Calculated properties

r2SCAN on HSE06 geometries run on α-quartz SiO2 in P3221, N on O's site next to interstitial Cu, charge +1, spin 1/2, about C1 symmetry, nucleus: O with 2 Si at 1.64 to 1.67 Å and 1 Cu at 2.20 Å, 2.2 Å from the atom with the most spin (remark: the sign means little, as η is near 1) finished: ¹⁷O quadrupolar coupling constant C_Q = -4.50 MHz
r2SCAN on HSE06 geometries run on θ-Al2O3 in C2/m, vacancy of Al next to a vacancy of O, charge +2, spin 3/2, on the Al site with 4 O at a mean 1.77 Å and the O site with 3 Al at a mean 1.83 Å, about Cs symmetry, nucleus: O with 3 Al at 1.75 to 1.85 Å, 2.65 Å from the atom with the most spin, mean of 2 alike (remark: the ground state is unsure) finished: ¹⁷O quadrupolar coupling constant C_Q = 3.38 MHz, spin density integrated over the atom's Voronoi cell = 0.038 electrons
DD-PBE0 on HSE06 geometries run on zinc oxide ZnO, Se on the O site (Se_O), charge +1, spin 1/2, about C1 symmetry, nucleus: O with 4 Zn at 1.92 to 2.00 Å, 3.28 Å from the atom with the most spin finished: ¹⁷O quadrupolar coupling constant C_Q = -1.18 MHz, spin density integrated over the atom's Voronoi cell = 0.038 electrons
DD-PBE0 on HSE06 geometries run on monoclinic HfO2 in P21/c, F on O's site next to F on O's site, charge -1, spin 1/2, on the O site with 3 Hf at a mean 2.08 Å and the O site with 3 Hf at a mean 2.08 Å, about C1 symmetry, nucleus: O with 4 Hf at 2.13 to 2.19 Å, 2.18 Å from the atom with the most spin (remark: the sign means little, as η is near 1) finished: ¹⁷O quadrupolar coupling constant C_Q = -1.09 MHz
r2SCAN on HSE06 geometries run on beta-Ga2O3, Al–O complex (Al_Ga–O_i), charge -1, spin 1/2, on the Ga site with 6 O at a mean 2.00 Å, about C1 symmetry, nucleus: O with 3 Ga at 1.87 to 1.93 Å and 1 O at 2.13 Å, 2.13 Å from the atom with the most spin (remark: this charge is never the stable one) finished: ¹⁷O quadrupolar coupling constant C_Q = 2.60 MHz, spin density integrated over the atom's Voronoi cell = 0.176 electrons
r2SCAN on HSE06 geometries run on cubic Y2O3 in Ia-3, F on the O site (F_O), charge 0, spin 1/2, about C1 symmetry, nucleus: O with 4 Y at 2.21 to 2.29 Å, 4.32 Å from the atom with the most spin (remark: this charge is never the stable one) finished: ¹⁷O quadrupolar coupling constant C_Q = -0.93 MHz, spin density integrated over the atom's Voronoi cell = 0.063 electrons
r2SCAN on HSE06 geometries run on indium gallium zinc oxide InGaZnO4 in P2/m, Ag on the Ga site (Ag_Ga), Ga and Zn ordered in rows, charge +1, spin 1/2, about Cs symmetry, nucleus: O with 2 Ga at 1.89 to 1.91 Å and 1 Zn at 2.02 Å, 2.62 Å from the atom with the most spin, mean of 2 alike finished: ¹⁷O quadrupolar coupling constant C_Q = 4.50 MHz, spin density integrated over the atom's Voronoi cell = 0.037 electrons
PBEsol on HSE06 geometries run on HfSiO4 in I41/amd, Ge on the Hf site (Ge_Hf), charge -1, spin 1/2, about C2v symmetry, nucleus: O with 1 Si at 1.63 Å, 1 Ge at 2.07 Å and 1 Hf at 2.23 Å, 2.07 Å from the atom with the most spin, mean of 2 alike (remark: this charge is never the stable one; the sign means little, as η is near 1) finished: ¹⁷O quadrupolar coupling constant C_Q = 3.84 MHz
r2SCAN on HSE06 geometries run on monoclinic ZrO2 in P21/c, As on Zr's site, charge 0, spin 1/2, about C1 symmetry, nucleus: O with 3 Zr at 2.09 to 2.21 Å, 2.51 Å from the atom with the most spin (remark: this charge is never the stable one) finished: ¹⁷O quadrupolar coupling constant C_Q = -1.58 MHz, spin density integrated over the atom's Voronoi cell = 0.045 electrons
PBEsol on HSE06 geometries run on zircon-type ZrSiO4, O vacancy defect (Vac_O), charge -1, spin 1/2, about Cs symmetry, nucleus: O with 1 Si at 1.61 Å and 2 Zr at 2.20 to 2.21 Å, 2.21 Å from the atom with the most spin, mean of 2 alike (remark: the sign means little, as η is near 1) finished: ¹⁷O quadrupolar coupling constant C_Q = -2.52 MHz
r2SCAN on HSE06 geometries run on rutile TiO2 in P42/mnm, Al on the Ti site (Al_Ti), charge 0, spin 1/2, about C1 symmetry, nucleus: O with 2 Ti at 1.89 to 1.98 Å and 1 Al at 1.94 Å, 2.69 Å from the atom with the most spin finished: ¹⁷O quadrupolar coupling constant C_Q = -1.71 MHz, spin density integrated over the atom's Voronoi cell = 0.034 electrons
r2SCAN on HSE06 geometries run on hexagonal La2O3, N on the O site (N_O), charge 0, spin 1/2, on the O site with 6 La at a mean 2.73 Å, about D3d symmetry, nucleus: O with 4 La at 2.37 to 2.43 Å, 3.14 Å from the atom with the most spin, mean of 6 alike finished: ¹⁷O quadrupolar coupling constant C_Q = -0.28 MHz, spin density integrated over the atom's Voronoi cell = 0.007 electrons